- Ca8Pd3Ag2 (Cmmm): r²SCAN bare conduction-electron plasma energy E$_p$ 3.10 eV, lowest principal unscreened plasma frequency 3.02 eV, energy of the lowest-lying plasmon 9.84 eV, localized surface plasmon resonance quality factor −ε$_1$/ε$_2$ at 633 nm 1.2, fraction of incident sunlight absorbed by an opaque specimen 33 %, VLT (10 nm film) 48 %
- rhombohedral Ti(SO$_4$)$_2$ (R3, #146): HSE computed E$_g$^dir 3.99 eV, computed band gap including spin-orbit coupling 3.96 eV
- Ga2Se5 (I4/m): r²SCAN+rVV10 first-order pressure coefficient of the electronic gap -12.2 meV/GPa, computed slope of E$_g$ versus the natural logarithm of volume 0.35 eV, computed direct band gap deformation potential ∂E$_g$,dir/∂ln V -0.18 eV, bulk modulus B 28.7 GPa
- monoclinic AuIrS$_2$ (C2/c, #15): r²SCAN EFG V$_{zz}$ (S) 3.51 ×10²¹ V/m², η$_Q$(S) 0.63, S NQCC (absolute value) 5.89 MHz, highest S NQR frequency 3.13 MHz
- orthorhombic Sc$_3$Cu$_6$Ga$_5$ (Immm, #71): r²SCAN real relative permittivity (n² − k²) at 633 nm -7.0, imaginary dielectric function ε$_2$(633 nm) 15
- rhombohedral BaPtSn$_2$ (R$\bar{3}$m, #166): r²SCAN reflectivity at 450 nm 37 %, reflectivity at 550 nm 37 %, reflectivity at 633 nm 41 %, reflectivity at 650 nm 41 %
- monoclinic TlTiVF$_6$ (C2/c, #15): r²SCAN+U shifted to the HSE06 gap direct absorption onset at α = 1 μm⁻¹ 2.82 eV, computed onset energy in excess of the band gap E$_g$ 0.01 eV, direct absorption onset at α = 10 μm⁻¹ 6.40 eV, α at 589 nm (direct transitions only) 0.00 per μm, theoretical maximum power conversion efficiency of a 0.5 μm thick solar cell from direct absorption 2.7 %
- monoclinic Hf$_3$Zn$_4$Al$_2$ (C2/m, #12): r²SCAN Hf 5d PDOS at E$_F$ (states/eV/Hf atom) 0.83, Zn 3d PDOS at E$_F$ (states/eV/Zn atom) 0.018, Al 3p PDOS at E$_F$ (states/eV/Al atom) 0.14
- Np2I8Br (P1): r²SCAN+rVV10 centre of gravity of the occupied Br 4p states with respect to the top of the valence band -2.76 eV
- orthorhombic TlGdMnS$_3$ (Cmcm, #63): r²SCAN+rVV10 manganese 3d occupation number per atom 5.3, centre of gravity of the occupied Mn 3d states with respect to the top of the valence band -2.58 eV, sulfur 3p occupation number per atom 4.8, centre of gravity of the occupied S 3p states with respect to the top of the valence band -2.43 eV
- monoclinic K$_3$ScS$_3$ (C2/m, #12): r²SCAN E$_g$ (r2SCAN, no SOC) 2.92 eV
- trigonal HfZr$_2$Mn$_9$ (P3m1, #156): r²SCAN first-neighbor distance r(Mn–Mn) 2.52 angstrom, Zr–Mn nearest-neighbor distance 2.96 angstrom, Hf–Mn nearest-neighbor distance 2.97 angstrom